Computed values

Task: estimate the transition-state theory on rev-vdW-DF2//r2SCAN+rVV10 result for the reaction Si3H8 → SiH(SiH3)2* + H* on OH-terminated amorphous HfO<sub>2</sub> (6.7 OH nm⁻²) (at a gas pressure of 10 Pa, in a 1.19 nm² simulation cell) (remark: this method missed its lab check on sticking probabilities; one patch of a glass that a learned potential made; the product can fall back, so it assumes a further step that takes 1 s; with estimated vibrations).
Answer: log10 of the net rate per site in s⁻¹, ignoring competing reactions (150 °C) -19.2, log10 of the net rate per site in s⁻¹, ignoring competing reactions (250 °C) -18.4, log10 of the net rate per site in s⁻¹, ignoring competing reactions (350 °C) -17.8 and log10 of the net rate per site in s⁻¹, ignoring competing reactions (450 °C) -17.4

Q: What does transition-state theory on optB88-vdW//r2SCAN+rVV10 give for the reaction Co(C5H5)* + H2 → CoH(C5H5)* + H* (with that H on an atom that held the fragment) on methylated amorphous SiO2 (a model of SiOCH), with 2.8 Si-CH3 and 1.4 OH per nm², carrying the product of O-H* + CoCp2 → O-Co(C5H5)* + CpH (at a gas pressure of 10 Pa, in a 1.45 nm² simulation cell) (remark: not checked against measurements; a spin crossing wasn't calculated; one patch of a glass that a learned potential made; the precursor's own reaction is doubtful; the product can fall back, so it assumes a further step that takes 1 s; the slab may have a lower form; with estimated vibrations)?
A: The log10 of the net rate per site in s⁻¹, ignoring competing reactions (150 °C) is -12.3, the log10 of the net rate per site in s⁻¹, ignoring competing reactions (250 °C) is -12.2, the log10 of the net rate per site in s⁻¹, ignoring competing reactions (350 °C) is -12.1 and the log10 of the net rate per site in s⁻¹, ignoring competing reactions (450 °C) is -12.1.

Task: estimate the transition-state theory on optB88-vdW//r2SCAN+rVV10 result for the reaction [C2H5S]* + Ru(EtCp)2 → EtCp* + [C2H5S]Ru(EtCp) (Ru(EtCp)2 = bis(ethylcyclopentadienyl)ruthenium) at a full inhibitor layer of diethyl disulfide (bound by Et2S2 → 2 C2H5S*; 2.8 per nm²) on clean TiN(100) (at a gas pressure of 10 Pa, in a 1.78 nm² simulation cell) (remark: not checked against measurements; from a constrained structure, not a true saddle; its electronic state is in doubt; the final products' energy is unknown; with estimated vibrations).
Answer: log10 of the net rate per site in s⁻¹, ignoring competing reactions (150 °C) -53.1, log10 of the net rate per site in s⁻¹, ignoring competing reactions (250 °C) -43.2 and log10 of the net rate per site in s⁻¹, ignoring competing reactions (350 °C) -36.3

Task: estimate the transition-state theory on r2SCAN+rVV10 result for the reaction HfCp2Me2 → C12H15Hf* + H* (by C-H scission; HfCp2Me2 = bis(cyclopentadienyl)dimethylhafnium) on bare copper(111) (at a gas pressure of 10 Pa, in a 0.88 nm² simulation cell) (remark: this method missed its lab check on sticking probabilities; assumes that the H is carried off).
Answer: log10 of the net rate per site in s⁻¹, ignoring competing reactions (150 °C) -2.2, log10 of the net rate per site in s⁻¹, ignoring competing reactions (250 °C) -1.9, log10 of the net rate per site in s⁻¹, ignoring competing reactions (350 °C) -1.6 and log10 of the net rate per site in s⁻¹, ignoring competing reactions (450 °C) -1.4

Task: estimate the transition-state theory on r2SCAN+rVV10 result for the reaction [C4H9O3P]H* + MoF6 → [C4H9O3P]MoF5* + HF at a full inhibitor layer of butylphosphonic acid (bound by BuPO3H2 → PC4H10O3* + ½ H2; 5.4 per nm²), less one molecule per cell, on bare tungsten(110) (at a gas pressure of 10 Pa, in a 1.48 nm² simulation cell) (remark: not checked against measurements; a higher saddle may lie on the way; an unconfirmed saddle; the reference layer relaxed to a lower form; with estimated vibrations).
Answer: log10 of the net rate per site in s⁻¹, ignoring competing reactions (250 °C) 4.1, log10 of the net rate per site in s⁻¹, ignoring competing reactions (400 °C) 4.1 and log10 of the net rate per site in s⁻¹, ignoring competing reactions (550 °C) 4.1

Q: What does transition-state theory on r2SCAN+rVV10 give for the reaction [C4H9S]* + AlH3(NMe3) → H* + [C4H9S]AlH2(NMe3)* (AlH3(NMe3) = trihydrido(trimethylamine)aluminium) at a full inhibitor layer of butanethiol (bound by BuSH → C4H9S* + ½ H2; 5.7 per nm²), less one molecule per cell, on bare ruthenium(0001) (at a gas pressure of 10 Pa, in a 1.57 nm² simulation cell) (remark: not checked against measurements; a higher saddle may lie on the way; an upper limit; other bonds change too; with estimated vibrations)?
A: The log10 of the net rate per site in s⁻¹, ignoring competing reactions (150 °C) is 4.4, the log10 of the net rate per site in s⁻¹, ignoring competing reactions (250 °C) is 4.4 and the log10 of the net rate per site in s⁻¹, ignoring competing reactions (350 °C) is 4.3.